Computed values

r2SCAN run on Sc17GaMo3O36 (space group P1), (100) surface finished: γ_surf = 0.8 J m-2
r2SCAN run on BaSr4Ca11O16 (barium strontium calcium oxide) (space group I4/mmm, tetragonal), (100) slab finished: γ_surf = 0.6 J m-2
r2SCAN run on Nb2CuSi2 (niobium copper silicide) (space group Immm, orthorhombic), (011) slab finished: γ_surf = 2.0 J m-2
r2SCAN+rVV10 run on intermetallic Sr2AuBi(110) surface (space group Fm-3m, cubic) finished: γ_surf = 0.7 J m-2
RPBE run on zinc-blende GaBi (space group F-43m), (110) surface finished: γ_surf = 0.2 J m-2
r2SCAN run on TaNb15B16 (tantalum niobium boride) (space group Cmm2, orthorhombic), (111) slab finished: γ_surf = 3.5 J m-2
r2SCAN run on ilmenite-type zinc tin trioxide(0001) surface (space group R-3, rhombohedral) finished: γ_surf = 0.6 J m-2
r2SCAN run on intermetallic YUPd6(100) surface (space group P4/mmm, tetragonal) finished: γ_surf = 1.7 J m-2
r2SCAN run on Y3BiO6 (yttrium bismuth oxide) (space group R-3, rhombohedral), (11-23) slab finished: γ_surf = 1.0 J m-2
r2SCAN run on Sr4RuO6 (strontium ruthenium oxide) (space group R-3c, rhombohedral), (13-41) slab (remark: may be polar) finished: γ_surf = 1.1 J m-2
r2SCAN run on Dy2PtAl4Si2 (dysprosium platinum aluminum silicide) (space group I4/mmm, tetragonal), (103) slab finished: γ_surf = 1.4 J m-2
r2SCAN+rVV10 run on Ti2InC (titanium indium carbide) (space group P63/mmc, hexagonal), (10-11) slab finished: γ_surf = 2.3 J m-2
r2SCAN run on intermetallic Ni5Pd4(211) surface (space group I4/mmm, tetragonal) finished: γ_surf = 1.9 J m-2
r2SCAN run on intermetallic ScFe2(111) surface (space group Fd-3m, cubic) finished: γ_surf = 2.1 J m-2
r2SCAN run on α-ditantalum carbide(01-11) surface finished: γ_surf = 2.7 J m-2
r2SCAN run on Li15AgTa16O48 (lithium silver tantalum oxide) (space group P-1, triclinic), (011) slab finished: γ_surf = 0.8 J m-2